Computed values

brookite TiO2 with 1 Al for Ti and 1 P for Ti in 16 formula units, lowest-energy config. found, stress σ = 0 | DFT-LDA (remark: the same calculation in r2SCAN+rVV10 missed its lab check; the rutile cell can't hold a distortion that may lower it; these methods wrongly put other TiO2 phases below rutile; the brookite cell's phonons weren't tested) | total energy referenced to the rutile polymorph: -42.0 meV per formula unit
nickel monoaluminide (Pm-3m, No. 221), vacancy-mediated zinc diffusion, occupying the Al lattice site, associated with a missing Al atom | r²SCAN (remark: not checked against measurements; an upper bound; activation energies built on it missed their lab check) | activation energy for migration in three dimensions: 2.15 eV | energy of the highest solute–vacancy exchange transition state above the lowest-energy solute–vacancy pair: 1.91 eV